Relaxed structures from a DFT study of interstitial H in amorphous In-Mg-Zn oxide (In:Mg:Zn = 3:1:2)

They can include metastable forms and reference structures, such as a clean host or a free molecule. Learned potentials proposed many of the starting structures, and made any amorphous part.

A periodic cell (HIn36Mg12O90Zn24, charge +1), relaxed in HSE06:
163
Lattice="12.8305 0 0 0 12.8305 0 0 0 12.8305" pbc="T T T"
O 9.095 6.043 0.014
O 8.77 9.112 0.037
O 8.665 2.66 0.139
O 0.971 2.872 0.219
In 11.181 5.922 0.201
O 6.822 10.991 0.221
O 6.369 0.97 0.327
O 0.397 6.237 0.349
Zn 10.471 3.032 0.6
O 4.538 8.802 0.568
Mg 2.539 8.927 0.691
Zn 0.211 11.448 0.723
Mg 1.484 4.665 0.757
In 6.697 9.047 0.823
O 3.529 4.61 1.025
Zn 9.854 0.147 1.098
In 10.518 9.556 1.105
In 4.473 1.117 1.233
In 4.48 6.664 1.256
Zn 0.147 1.726 1.398
O 11.164 11.496 1.41
O 6.592 7.1 1.518
O 0.727 9.508 1.461
O 11.224 7.665 1.575
In 7.473 2.236 1.733
O 11.091 1.535 1.756
O 10.742 4.509 1.791
In 8.291 5.997 1.825
O 0.738 0.003 1.93
Mg 0.384 7.437 1.939
O 2.485 7.359 1.932
Mg 6.74 11.997 1.874
H 0.167 9.876 2.175
O 8.228 0.367 2.408
O 5.58 2.553 2.509
O 3.007 1.723 2.552
O 7.791 4.162 2.607
O 6.374 10.111 2.716
O 5.036 12.554 2.796
In 3.244 3.795 2.942
O 1.287 4.44 2.857
O 9.632 9.451 3.09
Mg 11.921 12.598 3.068
O 4.602 5.87 3.272
O 2.632 10.976 3.384
In 2.099 0.109 3.494
Zn 5.975 4.276 3.508
Mg 10.672 7.752 3.532
In 9.835 3.959 3.581
O 9.424 6.184 3.593
In 4.62 10.615 3.742
Zn 2.752 6.822 3.841
Zn 7.845 9.576 3.82
O 12.348 10.74 3.828
O 12.814 7.777 3.93
Mg 4.833 1.378 4.061
In 1.197 9.597 4.135
In 8.473 0.484 4.478
O 3.088 8.657 4.538
O 10.501 12.778 4.481
O 0.384 0.747 4.573
O 4.327 3.332 4.62
O 8.607 2.564 4.687
O 7.145 7.922 4.732
In 0.5 4.576 4.771
Zn 5.476 6.655 4.812
In 10.439 10.594 4.766
O 11.348 3.951 4.981
Zn 8.184 6.265 5.05
O 8.246 11.23 5.021
O 3.36 0.626 5.307
O 6.417 0.882 5.328
O 6.638 5.019 5.257
O 2.323 5.595 5.313
O 10.391 8.555 5.537
O 5.269 10.382 5.711
Zn 1.691 1.321 5.985
In 6.893 2.963 5.985
In 11.749 0.462 6.085
In 12.289 7.938 6.125
Zn 3.462 3.987 6.188
O 1.236 3.165 6.341
O 0.892 9.423 6.258
Mg 6.71 11.785 6.339
O 12.56 5.928 6.359
O 4.877 7.562 6.44
Zn 10.761 4.939 6.531
In 6.551 8.865 6.461
In 3.177 9.024 6.565
O 9.213 5.994 6.66
Zn 4.684 0.834 6.756
O 11.171 11.283 6.771
O 5.066 2.687 7.133
Zn 1.682 5.935 7.217
Zn 9.507 7.892 7.224
O 0.732 0.057 7.298
O 11.084 1.858 7.418
Mg 0.409 10.92 7.453
O 8.345 0.336 7.634
O 7.665 10.335 7.564
O 7.927 3.49 7.661
O 5.404 12.268 7.824
In 12.569 3.229 7.888
O 3.403 4.905 7.938
O 7.638 7.683 7.893
In 9.456 11.438 7.942
O 2.504 7.573 8.014
Mg 9.217 2.107 8.114
O 11.248 7.844 8.138
O 2.646 10.333 8.113
In 7.856 5.486 8.198
In 4.463 6.741 8.309
O 10.835 4.429 8.562
Zn 5.015 3.741 8.698
O 0.696 4.977 8.667
Zn 1.488 0.714 8.888
Mg 4.104 11.315 8.929
Zn 6.936 12.783 8.933
O 5.895 5.455 9.072
In 11.902 6.116 9.236
O 5.028 8.617 9.153
O 0.012 10.29 9.291
In 7.132 9.194 9.397
O 0.911 2.44 9.476
In 1.784 8.997 9.508
O 3.01 0.005 9.642
Zn 2.214 4.159 9.558
O 10.23 11.885 9.785
O 9.229 9.102 9.991
O 8.989 2.323 10.103
O 0.385 7.58 10.077
In 11.409 8.833 10.098
O 3.845 3.158 10.15
O 8.415 5.598 10.202
O 7.234 11.184 10.207
O 6.103 0.971 10.356
Zn 9.728 4.153 10.427
Zn 4.135 1.335 10.491
In 12.167 11.687 10.747
Zn 9.979 0.84 10.832
O 4.374 10.74 10.873
Mg 6.504 5.798 11.011
O 10.915 6.896 10.999
O 11.897 0.859 11.192
O 6.81 7.976 11.182
In 12.82 2.696 11.311
In 4.624 8.539 11.271
O 2.088 4.939 11.376
In 8.89 7.45 11.364
In 8.988 10.791 11.43
Zn 2.786 11.825 11.429
In 7.288 2.289 11.483
Zn 1.387 6.745 11.543
O 2.487 8.477 11.477
O 6.139 3.979 11.732
O 11.215 3.974 11.717
In 5.864 12.094 11.678
O 11.157 10.103 11.783
In 4.091 4.394 11.857
O 4.729 6.402 11.903
O 1.052 11.373 11.871
O 3.919 0.35 12.247
O 9.079 12.68 12.217

A periodic cell (HIn36Mg12O90Zn24, charge -1), relaxed in r2SCAN:
163
Lattice="12.8305 0 0 0 12.8305 0 0 0 12.8305" pbc="T T T"
O 8.741 2.707 0.079
In 11.18 5.993 0.095
O 6.424 0.989 0.232
Mg 2.367 9.359 0.237
O 6.728 10.978 0.212
O 0.414 6.27 0.265
O 0.916 3.125 0.437
Zn 10.598 2.863 0.534
O 4.369 8.751 0.542
In 6.646 9.007 0.723
O 3.559 4.486 1.003
Mg 1.519 4.883 1.132
In 10.608 9.625 1.054
Zn 0.412 11.337 1.127
Zn 9.907 0.149 1.242
In 4.532 1.055 1.215
In 4.378 6.63 1.229
O 6.545 7.054 1.408
O 11.242 7.699 1.482
O 11.252 11.562 1.491
O 10.9 4.438 1.575
In 7.552 2.162 1.67
O 0.992 9.454 1.665
In 8.28 5.98 1.77
Mg 0.415 7.554 1.849
Zn 0.223 2.188 1.912
Mg 6.781 11.866 1.922
O 0.665 0.247 2.009
O 2.32 6.717 2.017
O 10.985 1.696 2.179
O 8.242 0.285 2.415
O 5.672 2.478 2.501
O 7.899 4.096 2.522
O 3.163 1.651 2.644
O 6.361 9.978 2.672
O 5.096 12.464 2.764
In 3.374 3.74 2.981
O 1.24 3.858 2.956
O 9.686 9.467 3.042
O 4.703 5.721 3.204
Mg 11.875 12.772 3.192
In 9.97 3.713 3.378
Zn 6.116 4.199 3.452
O 9.505 6.121 3.469
Mg 10.693 7.73 3.453
In 2.015 0.205 3.616
In 4.554 10.478 3.64
O 2.602 11.098 3.554
Zn 7.884 9.497 3.738
In 1.079 9.639 3.842
Zn 2.735 6.747 3.894
O 12.729 7.778 3.868
Mg 4.842 1.278 4.05
O 12.364 11.003 4.097
O 3.128 8.625 4.288
In 8.421 0.445 4.525
O 8.545 2.531 4.641
O 7.204 7.841 4.646
O 10.43 12.787 4.605
O 0.344 0.942 4.698
O 4.483 3.253 4.666
Zn 5.525 6.579 4.723
In 0.526 4.326 4.845
In 10.421 10.581 4.802
O 11.325 3.841 4.93
Zn 8.278 6.173 4.93
O 8.162 11.144 4.954
O 6.705 4.992 5.211
O 2.369 5.419 5.241
O 6.377 0.795 5.347
O 3.339 0.656 5.382
O 10.385 8.511 5.491
O 5.193 10.288 5.664
In 6.843 2.929 5.948
In 12.327 7.893 6.045
O 0.955 9.374 6.1
In 11.757 0.341 6.192
Zn 1.698 1.237 6.224
Zn 3.516 3.864 6.2
O 12.602 5.853 6.239
O 4.902 7.509 6.313
In 3.192 9.039 6.348
Mg 6.626 11.713 6.288
In 6.594 8.812 6.372
O 1.299 3.112 6.494
Zn 10.795 4.904 6.453
O 9.235 5.963 6.577
Zn 4.642 0.799 6.806
O 11.123 11.176 6.852
O 5.062 2.634 7.186
Zn 1.639 5.85 7.155
Zn 9.544 7.853 7.175
O 0.722 0.001 7.416
Mg 0.561 10.844 7.41
O 11.061 1.774 7.487
O 7.598 10.342 7.523
O 8.346 0.325 7.597
O 7.839 3.45 7.681
O 2.516 7.511 7.797
O 5.376 12.212 7.82
O 3.434 4.873 7.881
O 7.672 7.681 7.858
In 12.527 3.138 7.984
O 2.647 10.277 7.986
Mg 9.201 2.1 8.094
In 7.891 5.483 8.133
O 11.268 7.737 8.088
In 9.434 11.41 8.051
In 4.475 6.719 8.194
O 10.754 4.402 8.422
O 0.668 4.919 8.632
Zn 5.15 3.726 8.717
Mg 4.036 11.274 8.89
Zn 6.925 12.805 8.865
O 5.923 5.475 9.036
O 5.03 8.583 9.083
O 0.113 10.166 9.246
Zn 1.08 0.465 9.322
Zn 2.281 4.053 9.336
In 1.803 8.83 9.322
In 7.113 9.242 9.346
In 11.83 5.992 9.375
O 0.871 2.394 9.597
O 2.941 12.788 9.617
O 10.284 12.005 9.842
O 9.24 9.232 9.877
O 0.395 7.45 9.999
In 11.437 8.87 9.972
O 9.043 2.333 10.092
O 3.881 3.131 10.08
O 8.433 5.641 10.154
O 7.293 11.242 10.187
O 6.099 1.003 10.27
Zn 4.107 1.29 10.347
Zn 9.719 4.16 10.345
O 4.403 10.706 10.828
In 12.528 11.637 10.842
Zn 10.06 0.856 10.863
Mg 6.512 5.79 10.991
O 10.874 7.143 11.018
O 11.462 4.561 11.175
O 2.027 4.813 11.204
O 6.789 8.022 11.185
In 4.61 8.486 11.211
In 8.877 7.545 11.336
O 2.505 8.367 11.276
In 7.315 2.293 11.441
In 0.319 3.343 11.384
In 9.107 10.872 11.388
Zn 2.797 11.856 11.403
Zn 1.4 6.666 11.467
In 5.875 12.109 11.616
O 6.142 3.971 11.671
O 11.273 10.149 11.746
In 4.054 4.314 11.825
O 4.683 6.343 11.848
O 11.538 1.802 11.898
O 3.944 0.393 12.187
H 12.061 1.105 12.323
O 1.429 10.975 12.303
O 9.202 12.716 12.316
O 9.062 6.057 12.772
O 8.801 9.197 12.823

A periodic cell (HIn36Mg12O90Zn24, charge -1), relaxed in HSE06:
163
Lattice="12.8305 0 0 0 12.8305 0 0 0 12.8305" pbc="T T T"
O 8.72 2.695 0.09
In 11.171 5.984 0.113
O 6.424 0.996 0.239
Mg 2.383 9.327 0.225
O 6.663 10.988 0.25
O 0.397 6.253 0.279
O 0.923 3.118 0.436
O 4.371 8.74 0.516
Zn 10.574 2.822 0.569
In 6.62 9.028 0.734
O 3.564 4.487 0.995
Mg 1.507 4.878 1.148
In 10.568 9.599 1.051
Zn 0.429 11.268 1.125
Zn 9.938 0.093 1.219
In 4.55 1.029 1.226
In 4.366 6.633 1.22
O 6.524 7.088 1.41
O 11.247 7.703 1.485
O 11.274 11.487 1.475
O 10.854 4.419 1.591
In 7.551 2.165 1.685
O 1.056 9.428 1.685
Zn 0.224 2.046 1.793
In 8.229 6.006 1.754
Mg 0.422 7.553 1.855
Mg 6.779 11.876 1.942
O 0.733 0.154 2.018
O 2.326 6.719 2.002
O 11.081 1.559 2.055
O 8.251 0.29 2.404
O 5.672 2.472 2.488
O 7.855 4.135 2.499
O 3.16 1.631 2.62
O 6.351 9.987 2.692
O 5.1 12.471 2.791
In 3.349 3.706 2.942
O 1.264 3.915 2.974
O 9.671 9.465 3.05
O 4.694 5.77 3.203
Mg 11.91 12.722 3.175
In 9.903 3.887 3.413
Zn 6.073 4.221 3.441
O 9.459 6.155 3.456
Mg 10.694 7.747 3.452
In 2.051 0.189 3.634
In 4.576 10.505 3.685
O 2.627 11.087 3.655
Zn 7.877 9.53 3.767
Zn 2.748 6.722 3.883
O 12.724 7.783 3.87
In 1.096 9.624 3.854
Mg 4.86 1.307 4.047
O 12.364 10.96 4.087
O 3.112 8.604 4.327
In 8.454 0.466 4.495
O 8.555 2.556 4.576
O 4.476 3.287 4.611
O 10.454 12.79 4.586
O 0.364 0.893 4.691
Zn 5.537 6.615 4.718
O 7.195 7.881 4.686
In 0.519 4.339 4.847
In 10.432 10.586 4.793
O 11.305 3.918 4.905
Zn 8.263 6.228 4.959
O 8.187 11.183 4.96
O 6.707 5.003 5.193
O 6.416 0.836 5.333
O 2.366 5.422 5.271
O 3.351 0.713 5.385
O 10.389 8.525 5.499
O 5.23 10.308 5.677
In 6.903 2.957 5.933
In 12.317 7.9 6.041
O 0.94 9.365 6.122
In 11.767 0.349 6.179
Zn 1.688 1.251 6.218
Zn 3.583 3.948 6.161
O 12.608 5.877 6.24
O 4.894 7.52 6.328
Mg 6.657 11.739 6.296
In 6.57 8.829 6.412
In 3.157 9.01 6.366
O 1.203 3.106 6.488
Zn 10.806 4.937 6.476
O 9.23 5.98 6.589
Zn 4.69 0.847 6.783
O 11.109 11.2 6.831
O 5.114 2.69 7.139
Zn 1.629 5.84 7.17
Zn 9.548 7.867 7.191
O 0.718 -0.001 7.416
Mg 0.565 10.844 7.421
O 11.053 1.77 7.475
O 7.613 10.352 7.537
O 8.323 0.337 7.609
O 7.904 3.477 7.644
O 2.518 7.499 7.824
O 5.37 12.239 7.81
O 3.441 4.869 7.889
O 7.668 7.692 7.86
In 12.509 3.132 8.002
O 2.657 10.255 7.994
In 9.432 11.447 8.013
Mg 9.2 2.094 8.106
In 7.899 5.492 8.144
O 11.269 7.728 8.1
In 4.477 6.718 8.195
O 10.768 4.408 8.436
O 0.657 4.915 8.644
Zn 5.12 3.729 8.712
Mg 4.024 11.3 8.879
Zn 6.915 12.775 8.887
O 5.928 5.473 9.012
O 5.055 8.556 9.09
O 0.111 10.142 9.242
Zn 1.068 0.467 9.327
Zn 2.268 4.043 9.344
In 1.793 8.818 9.33
In 11.835 5.991 9.392
In 7.123 9.235 9.358
O 0.849 2.4 9.611
O 2.931 12.792 9.636
O 10.252 11.999 9.812
O 9.234 9.196 9.892
O 0.388 7.447 10.015
In 11.433 8.849 9.973
O 9.016 2.334 10.1
O 3.876 3.123 10.09
O 8.428 5.64 10.159
O 7.286 11.217 10.208
O 6.099 0.985 10.296
Zn 9.72 4.154 10.348
Zn 4.105 1.282 10.386
O 4.412 10.7 10.808
In 12.543 11.601 10.85
Zn 10.042 0.847 10.854
Mg 6.502 5.788 10.967
O 10.865 7.132 11.025
O 11.461 4.566 11.189
O 2.023 4.801 11.211
O 6.791 8.012 11.182
In 4.618 8.481 11.199
In 8.873 7.543 11.343
O 2.52 8.344 11.26
In 0.307 3.35 11.393
In 9.132 10.857 11.351
Zn 2.811 11.833 11.41
In 7.298 2.292 11.457
Zn 1.39 6.653 11.479
O 6.131 3.969 11.643
In 5.873 12.095 11.621
O 11.266 10.13 11.72
In 4.052 4.322 11.821
O 4.685 6.336 11.847
O 11.525 1.816 11.861
O 3.952 0.367 12.213
H 12.035 1.096 12.25
O 1.435 10.928 12.284
O 9.215 12.675 12.303
O 9.07 6.089 12.797
O 8.776 9.215 12.817

A periodic cell (HIn36Mg12O90Zn24, charge -1), relaxed in r2SCAN:
163
Lattice="12.8305 0 0 0 12.8305 0 0 0 12.8305" pbc="T T T"
O 8.73 2.686 0.106
In 11.216 5.905 0.079
O 6.842 10.996 0.152
O 6.366 0.982 0.331
O 0.407 6.345 0.281
Zn 10.594 3.042 0.53
O 4.575 8.75 0.53
O 0.404 3.26 0.577
Mg 2.558 8.808 0.647
In 6.733 9.02 0.762
Mg 1.502 4.835 0.898
O 3.553 4.532 0.977
Zn 0.334 11.185 1.037
Zn 9.867 0.174 1.132
In 10.54 9.58 1.101
In 4.57 6.596 1.205
In 4.476 1.082 1.265
Zn 0.121 1.699 1.455
O 6.685 7.04 1.45
O 11.174 7.649 1.524
O 11.171 11.515 1.47
O 0.973 9.443 1.644
In 7.501 2.232 1.689
O 10.571 4.583 1.713
In 8.442 5.925 1.752
O 2.538 7.162 1.82
Mg 6.732 11.972 1.841
O 11.004 1.588 1.886
Mg 0.339 7.544 1.876
O 0.694 0.015 1.98
O 8.21 0.347 2.404
O 2.991 1.752 2.549
O 5.599 2.534 2.541
O 7.808 4.14 2.595
O 6.351 10.078 2.656
O 5.056 12.534 2.821
In 3.345 3.809 2.945
O 1.424 4.605 2.933
O 9.624 9.454 3.075
Mg 11.844 12.665 3.116
O 4.665 5.795 3.225
Zn 6.054 4.264 3.511
Mg 10.65 7.741 3.506
O 2.609 11.104 3.54
In 2.034 0.204 3.573
In 9.866 3.878 3.551
O 9.448 6.157 3.603
In 4.572 10.539 3.698
Zn 2.737 6.8 3.758
Zn 7.825 9.557 3.765
In 1.093 9.657 3.845
O 12.734 7.77 3.883
Mg 4.845 1.355 4.091
O 12.314 10.944 4.08
O 3.122 8.675 4.338
In 8.411 0.485 4.485
O 10.425 12.821 4.536
O 0.329 0.937 4.597
O 8.593 2.574 4.713
O 4.375 3.328 4.668
O 7.124 7.914 4.679
In 0.546 4.636 4.793
Zn 5.447 6.641 4.77
In 10.37 10.613 4.811
O 11.39 3.955 4.951
Zn 8.178 6.271 5.006
O 8.169 11.2 4.975
O 6.642 5.04 5.282
O 2.384 5.686 5.346
O 3.335 0.71 5.356
O 6.398 0.867 5.353
O 10.359 8.551 5.51
O 5.21 10.361 5.706
Zn 1.665 1.402 6.04
In 6.865 2.972 5.987
In 11.735 0.42 6.112
In 12.31 7.994 6.051
O 0.95 9.438 6.128
Zn 3.479 4.002 6.209
O 12.558 5.97 6.348
Mg 6.67 11.776 6.34
O 1.28 3.254 6.362
O 4.862 7.551 6.373
In 6.543 8.858 6.426
In 3.151 9.052 6.411
Zn 10.767 4.97 6.461
O 9.221 6.014 6.616
Zn 4.635 0.86 6.805
O 11.128 11.258 6.837
O 5.069 2.692 7.157
Zn 1.692 5.984 7.218
Zn 9.511 7.917 7.199
O 0.743 0.051 7.264
O 11.08 1.861 7.421
Mg 0.503 10.903 7.42
O 7.639 10.349 7.531
O 8.344 0.327 7.628
O 7.908 3.465 7.68
O 5.375 12.285 7.826
In 12.538 3.273 7.877
O 3.413 4.903 7.948
O 2.533 7.615 7.949
O 7.651 7.692 7.87
O 2.634 10.371 8.021
Mg 9.226 2.093 8.107
O 11.266 7.924 8.089
In 9.444 11.425 8.07
In 7.87 5.485 8.152
In 4.48 6.728 8.256
O 10.81 4.487 8.485
O 0.712 5.022 8.654
Zn 5.103 3.673 8.761
Zn 6.908 0.064 8.913
Zn 1.376 0.68 8.921
Mg 4.034 11.386 8.915
O 5.917 5.436 9.056
O 5.051 8.594 9.099
In 11.897 6.166 9.17
O 0.089 10.374 9.332
O 0.902 2.462 9.394
In 7.127 9.238 9.362
Zn 2.244 4.126 9.472
In 1.843 9.017 9.46
O 2.845 12.757 9.758
O 9.258 9.199 9.917
O 10.32 11.963 9.861
O 0.418 7.606 10.007
O 9.061 2.334 10.086
O 3.859 3.1 10.108
O 8.454 5.618 10.146
In 11.458 8.921 10.053
O 7.278 11.231 10.157
O 6.105 1.003 10.35
Zn 9.771 4.173 10.397
O 4.389 10.687 10.802
Zn 10.117 0.935 10.889
Zn 3.415 1.412 10.904
O 10.943 6.977 10.93
In 12.262 11.734 10.922
Mg 6.554 5.777 10.997
O 6.83 7.989 11.154
In 4.652 8.501 11.221
O 12.024 0.942 11.307
In 8.924 7.505 11.29
In 0.295 2.778 11.418
O 2.012 4.834 11.352
Zn 1.394 6.694 11.443
O 2.526 8.412 11.414
In 8.997 10.863 11.441
In 7.329 2.268 11.452
Zn 2.786 11.603 11.502
O 11.288 4.011 11.614
In 5.852 12.136 11.613
O 6.173 3.972 11.72
H 2.075 1.974 11.797
In 4.09 4.335 11.808
O 4.739 6.353 11.835
O 11.168 10.113 11.806
O 1.079 11.246 12.08
O 9.126 12.758 12.233
O 3.937 0.126 12.351
O 9.107 6.035 12.709
O 8.793 9.129 12.824

A periodic cell (HIn36Mg12O90Zn24, charge -1), relaxed in HSE06:
163
Lattice="12.8305 0 0 0 12.8305 0 0 0 12.8305" pbc="T T T"
O 8.77 9.144 0.001
O 8.706 2.659 0.104
In 11.216 5.894 0.1
O 6.789 11.003 0.173
O 6.36 0.988 0.34
O 0.396 6.338 0.296
Zn 10.563 3.031 0.544
O 4.577 8.751 0.522
O 0.464 3.231 0.556
Mg 2.571 8.799 0.649
In 6.716 9.043 0.785
Mg 1.507 4.831 0.888
O 3.564 4.532 0.981
Zn 0.355 11.181 1.035
Zn 9.88 0.144 1.127
In 10.515 9.578 1.099
In 4.569 6.604 1.207
In 4.482 1.077 1.267
Zn 0.136 1.706 1.488
O 6.674 7.07 1.462
O 11.181 7.67 1.519
O 11.189 11.484 1.47
In 7.493 2.234 1.692
O 10.585 4.568 1.722
O 1.01 9.447 1.656
O 11.028 1.559 1.841
In 8.403 5.946 1.754
O 2.547 7.156 1.811
Mg 6.732 11.993 1.839
Mg 0.338 7.561 1.873
O 0.719 0.006 1.993
O 8.213 0.358 2.4
O 2.999 1.739 2.542
O 5.6 2.54 2.53
O 7.799 4.154 2.572
O 6.353 10.098 2.674
O 5.065 12.554 2.829
In 3.325 3.794 2.926
O 1.418 4.587 2.94
O 9.622 9.466 3.081
Mg 11.868 12.637 3.109
O 4.663 5.826 3.228
Zn 6.036 4.278 3.495
Mg 10.651 7.756 3.494
In 2.053 0.198 3.579
In 9.848 3.929 3.553
O 9.428 6.182 3.582
O 2.634 11.105 3.584
In 4.601 10.599 3.727
Zn 2.742 6.791 3.758
Zn 7.826 9.586 3.793
O 12.729 7.785 3.879
In 1.106 9.655 3.85
Mg 4.855 1.383 4.087
O 12.33 10.932 4.084
O 3.069 8.661 4.38
In 8.435 0.498 4.467
O 10.446 12.828 4.522
O 0.348 0.923 4.595
O 4.364 3.347 4.636
O 8.598 2.585 4.675
O 7.129 7.938 4.711
In 0.539 4.624 4.798
Zn 5.47 6.661 4.772
In 10.391 10.62 4.799
O 11.374 3.997 4.933
Zn 8.184 6.297 5.016
O 8.21 11.232 4.988
O 6.424 0.893 5.344
O 6.652 5.04 5.257
O 2.375 5.661 5.347
O 3.347 0.735 5.354
O 10.364 8.568 5.514
O 5.275 10.392 5.687
Zn 1.664 1.396 6.042
In 6.901 2.989 5.979
In 12.298 7.988 6.038
In 11.742 0.438 6.096
Zn 3.498 4.034 6.187
O 0.915 9.432 6.157
O 12.565 5.979 6.34
Mg 6.701 11.787 6.343
O 1.234 3.244 6.365
O 4.849 7.571 6.379
In 6.525 8.871 6.447
In 3.088 9.014 6.429
Zn 10.77 4.985 6.472
O 9.216 6.023 6.626
Zn 4.679 0.878 6.786
O 11.13 11.283 6.822
O 5.104 2.719 7.131
Zn 1.686 5.961 7.222
Zn 9.512 7.923 7.205
O 0.729 0.049 7.269
O 11.079 1.866 7.406
Mg 0.442 10.904 7.42
O 7.663 10.344 7.54
O 8.342 0.331 7.641
O 7.955 3.488 7.65
O 5.379 12.288 7.821
In 12.533 3.269 7.891
O 3.419 4.904 7.949
O 7.64 7.694 7.863
O 2.524 7.594 7.966
O 2.649 10.336 8.03
In 9.449 11.443 8.032
Mg 9.227 2.094 8.109
O 11.265 7.908 8.096
In 7.88 5.49 8.165
In 4.48 6.733 8.251
O 10.827 4.489 8.491
Zn 5.065 3.689 8.745
O 0.702 5.019 8.659
Zn 6.91 0.016 8.93
Zn 1.348 0.683 8.932
Mg 4.03 11.388 8.907
O 5.92 5.443 9.032
O 5.063 8.571 9.117
In 11.902 6.166 9.176
O 0.073 10.357 9.332
O 0.882 2.469 9.408
In 7.137 9.213 9.368
Zn 2.227 4.136 9.505
In 1.828 9.009 9.459
O 2.837 12.758 9.739
O 10.297 11.908 9.839
O 9.254 9.147 9.938
O 0.407 7.611 10.021
O 9.048 2.321 10.087
O 3.859 3.112 10.125
In 11.445 8.893 10.056
O 8.452 5.607 10.154
O 7.266 11.188 10.176
O 6.133 0.974 10.37
Zn 9.775 4.156 10.402
O 4.382 10.693 10.797
Zn 10.085 0.887 10.862
Zn 3.407 1.411 10.885
O 10.938 6.945 10.933
In 12.241 11.691 10.922
Mg 6.543 5.783 10.973
O 6.837 7.971 11.144
O 12.007 0.897 11.226
In 4.657 8.506 11.223
In 8.92 7.487 11.307
In 0.25 2.712 11.427
O 2.059 4.884 11.357
O 2.534 8.425 11.405
In 9.001 10.83 11.414
In 7.312 2.273 11.453
Zn 1.393 6.714 11.464
Zn 2.779 11.627 11.492
O 11.281 3.981 11.637
In 5.837 12.125 11.616
O 6.169 3.978 11.694
H 2.034 1.943 11.768
In 4.099 4.358 11.812
O 11.16 10.083 11.797
O 4.755 6.362 11.854
O 1.069 11.255 12.068
O 9.149 12.7 12.231
O 3.938 0.146 12.35
O 9.123 6.054 12.743

A periodic cell (HIn36Mg12O90Zn24, charge -1), relaxed in r2SCAN:
163
Lattice="12.8305 0 0 0 12.8305 0 0 0 12.8305" pbc="T T T"
O 8.864 9.163 0.026
O 8.647 2.76 0.109
In 11.223 5.955 0.109
O 6.369 1.008 0.247
O 6.81 10.987 0.179
O 0.456 6.22 0.332
O 0.987 2.946 0.437
Mg 2.393 9.117 0.445
Zn 10.502 2.876 0.453
O 4.507 8.788 0.489
In 6.703 9.004 0.694
O 3.586 4.562 0.972
Mg 1.536 4.718 0.986
Zn 0.35 11.213 1.013
In 10.628 9.549 1.138
In 4.465 1.038 1.181
Zn 12.683 1.632 1.151
In 4.481 6.656 1.182
Zn 9.821 0.107 1.263
O 6.626 7.043 1.428
O 11.246 7.622 1.541
O 10.853 4.394 1.56
O 11.155 11.499 1.56
In 7.487 2.15 1.693
O 0.831 9.443 1.717
In 8.362 5.925 1.765
O 2.513 7.223 1.827
Mg 0.421 7.503 1.891
Mg 6.698 11.862 1.897
O 0.572 0.058 1.951
O 10.852 1.605 2.178
O 8.143 0.267 2.442
O 5.594 2.547 2.533
O 7.918 4.061 2.548
O 3.104 1.712 2.599
O 6.293 9.986 2.643
O 5.01 12.472 2.738
In 3.477 3.776 2.951
O 1.514 4.508 2.962
O 9.622 9.371 3.08
O 4.688 5.727 3.21
Mg 11.813 12.685 3.235
In 10.023 3.562 3.351
In 1.951 0.246 3.503
Zn 6.172 4.228 3.47
O 9.509 6.106 3.495
Mg 10.7 7.68 3.516
O 2.526 11.128 3.518
In 4.473 10.45 3.623
Zn 2.723 6.801 3.734
Zn 7.789 9.434 3.69
O 12.761 7.742 3.923
In 1.028 9.671 3.871
Mg 4.797 1.294 4.023
O 3.142 8.673 4.276
O 12.247 10.945 4.295
In 8.358 0.399 4.538
O 8.583 2.48 4.635
O 0.277 0.857 4.656
In 0.517 4.582 4.743
Zn 5.505 6.566 4.739
O 7.168 7.812 4.663
O 10.362 12.717 4.684
O 4.411 3.24 4.793
In 10.245 10.536 4.821
O 11.374 3.906 4.878
Zn 8.275 6.154 4.931
O 8.067 11.084 4.945
O 6.701 4.964 5.229
O 3.241 0.669 5.298
O 6.334 0.785 5.284
O 2.358 5.701 5.324
O 10.412 8.535 5.557
O 5.137 10.252 5.655
In 6.928 2.907 5.954
Zn 1.598 1.315 6.105
Zn 3.303 4.066 6.079
In 12.36 7.958 6.104
O 1.036 9.404 6.139
In 11.741 0.261 6.211
O 1.303 3.213 6.334
O 12.564 5.907 6.268
O 4.924 7.478 6.346
In 3.26 8.969 6.346
Mg 6.498 11.681 6.267
Zn 10.78 4.915 6.421
In 6.6 8.807 6.388
O 9.253 6.006 6.573
Zn 4.477 0.817 6.688
O 10.668 11.251 7.065
Zn 1.598 5.96 7.188
Zn 9.576 7.866 7.234
O 11.15 1.785 7.439
O 0.745 12.82 7.365
O 5.462 2.323 7.459
Mg 1.048 10.892 7.463
O 8.281 0.565 7.587
O 7.995 3.509 7.617
O 7.442 10.365 7.551
H 11.254 10.732 7.64
O 5.328 12.322 7.751
In 12.582 3.195 7.893
O 3.499 4.785 7.874
O 2.561 7.511 7.876
O 7.705 7.698 7.876
O 2.812 10.225 8.036
Mg 9.351 2.21 8.126
In 7.921 5.501 8.131
O 11.31 7.754 8.124
In 4.498 6.674 8.224
Zn 6.575 0.883 8.43
O 10.802 4.391 8.397
In 8.934 11.636 8.457
O 0.72 4.95 8.614
Zn 5.091 3.718 8.68
Mg 4.146 11.319 8.897
O 5.957 5.43 9.024
O 5.088 8.512 9.107
O 0.137 10.179 9.13
Zn 1.104 0.475 9.314
Zn 2.262 4.049 9.391
In 11.861 5.982 9.4
In 1.849 8.83 9.399
In 7.146 9.201 9.386
O 0.875 2.402 9.528
O 2.939 12.737 9.632
O 9.308 9.208 9.909
O 10.341 12.079 9.925
O 0.429 7.451 10.034
In 11.491 8.878 10.008
O 9.093 2.348 10.132
O 3.862 3.105 10.086
O 8.477 5.657 10.145
O 7.494 11.198 10.17
O 6.084 1.022 10.277
Zn 4.048 1.269 10.425
Zn 9.739 4.172 10.393
O 4.544 10.707 10.774
In 12.553 11.682 10.817
Zn 10.179 0.914 11.024
Mg 6.554 5.783 10.98
O 10.939 7.142 11.061
O 11.514 4.56 11.156
O 6.85 8.01 11.218
In 4.647 8.493 11.206
O 2.002 4.758 11.274
In 8.934 7.532 11.346
O 2.551 8.308 11.326
In 7.324 2.291 11.435
In 0.24 3.155 11.393
Zn 2.869 11.706 11.429
Zn 1.419 6.629 11.504
In 9.195 10.863 11.49
In 6.023 12.105 11.525
O 6.156 3.972 11.649
In 4.083 4.328 11.801
O 4.736 6.344 11.805
O 11.346 10.171 11.77
O 11.592 1.748 12.096
O 3.937 0.317 12.177
O 1.495 10.805 12.298
O 9.113 12.748 12.34
O 9.105 6.011 12.75
